Simulation summary

With r2SCAN+rVV10, we obtain for TiGeSe3 (space group Fddd) a bulk elastic modulus of 39 GPa.
With HSEsol, we obtain for SnGe3Te4 (space group R3m) an atomic volume of 28 Å³ per atom.
Calculations on Bi2Ga4O9 (space group Pbam) with r2SCAN+rVV10 yield an average electron effective mass of 0.64 m₀.
With r2SCAN+rVV10, we obtain for Be4MgSe2S3 (space group P3m1) a ρ of 3.17 g/cm3, a signed distance to the hull of all other phases (positive above) of 103 meV per atom and a cohesive energy of 4.32 eV/atom.
With r2SCANh, we obtain for MoTi15Pb8O40 (space group Cm) an E_f of -2.7 eV/atom.
With r2SCAN meta-GGA, we obtain for a (211)-oriented surface of CsCl-type OsSi a γ_surf of 2.2 J/m².
With r2SCAN meta-GGA, we obtain for GaZnCa2AsO3 (space group P4/nmm) a ρ of 4.89 g/cm3, a signed distance to the hull of all other phases (positive above) of 57 meV per atom and a cohesive energy of 4.56 eV/atom.
Calculations on Rb2Ba4O5 (space group P-3m1) with r2SCAN+rVV10 yield an E_f of -2.3 eV/atom.
With HSE06 hybrid DFT, we obtain for Ga3AlN4 (space group Pmn21) an atomic volume of 13 Å³ per atom.
With r2SCAN+rVV10, we obtain for Ba3SbTe (space group P3m1) an E_f of -1.4 eV/atom.
Calculations on Ga2Rh2Ti (space group P-3m1) with r2SCAN meta-GGA yield an E_f of -0.7 eV/atom.
Calculations on Sn3Ga16Zn5SbAs23 (space group P1) with r2SCAN meta-GGA yield a bulk elastic modulus of 66 GPa.
With r2SCAN+rVV10, we obtain for In2V3Cl8 (space group P63/mmc) a bulk elastic modulus of 26 GPa.
Calculations on Ga3Ru4As3 (space group C222) with r2SCAN+rVV10 yield an atomic volume of 15 Å³ per atom.
Calculations on Sn2CdMgAs4 (space group I-4) with DD-r2SCANH with spin-orbit coupling yield a calculated band-gap energy of 0.8 eV.
With r2SCAN meta-GGA, we obtain for a (001)-oriented surface of Zr6ON2 (space group Pnnm) an E_vac − EF of 3.0 eV.
Calculations on a (110)-oriented surface of AlMg2CuSe4 (space group Pmn21) (against: water) with band alignment (HSE06, as a correction to r2SCAN+rVV10) yield a HSE06 driving force for photocatalytic H₂ evolution at pH 7 of 0.69 eV, a band-edge overpotential for oxygen evolution χ(O₂) at pH 7 (HSE06) of 0.91 eV and a lower of the HER and OER driving forces at pH 7 for the most stable facet (HSE06) of 0.69 eV.
Calculations on MnZnCa2O5 (space group Ima2) with SCAN yield an E_f of -2.5 eV/atom.
Calculations on Bi3Gd3Ba2TeO13 (space group C2/m) with r2SCAN meta-GGA (remark: the magnetic order is undecided) yield a net magnetic moment μ of 0.0 μB/atom.
With r2SCAN meta-GGA, we obtain for a (10-1)-oriented surface of ZrHf2CaN4 (space group P2/m) a γ_surf of 1.4 J/m².
With r2SCAN meta-GGA, we obtain for Rb3Ac2AuS4 (space group P21/c) a net magnetic moment μ of 0.0 μB/atom.
Calculations on TaMo7Ge16 (space group I4/mmm) with r2SCAN meta-GGA yield a ρ of 9.19 g/cm3, a signed distance to the hull of all other phases (positive above) of 57 meV per atom, a cohesive energy of 4.66 eV/atom and a total density of states (TDOS) at EF of 0.25 per eV per atom.
Calculations on VO2F·H2O (space group P21) with r2SCAN+rVV10 yield a net magnetic moment μ of 0.0 μB/atom.
Calculations on MoV7Ag8F48 (space group C2/m) with r2SCAN meta-GGA yield an atomic volume of 13 Å³ per atom.
With r2SCAN+rVV10, we obtain for Sn2HgCaAs2 (space group P-3m1) a net magnetic moment μ of 0.0 μB/atom.
Calculations on Ag2Pt3 (space group Cmcm) with r2SCAN meta-GGA yield a bulk elastic modulus of 193 GPa.
Calculations on RbErZnSe3 (space group Cmcm) with r2SCAN+rVV10 yield an atomic volume of 28 Å³ per atom.
With HSEsol, we obtain for Sr5O9As2 (space group P1) an E_f of -2.5 eV/atom.
With r2SCAN+rVV10, we obtain for LiRhCdSn (space group P63mc) an E_f of -0.3 eV/atom.
Calculations on CuPd2 (space group P-3m1) with r2SCAN meta-GGA yield a ρ of 10.99 g/cm3, a signed distance to the hull of all other phases (positive above) of 24 meV per atom, a cohesive energy of 4.08 eV/atom and a total density of states (TDOS) at EF of 1.09 per eV per atom.
Calculations on Ru3Ti2Sb (space group P-3m1) with r2SCAN meta-GGA yield a largest atomic magnetic moment of 0.33 Bohr magnetons, a saturation magnetic polarisation Js of 0.10 T, an absolute DOS spin polarization at EF of 61 % and an energy of the lowest non-ferromagnetic order relative to the ferromagnetic state of 5 meV per magnetic atom.
With r2SCAN meta-GGA, we obtain for Al3NbO12P2 (space group C2221) an ε_elec from r2SCAN of 2.20.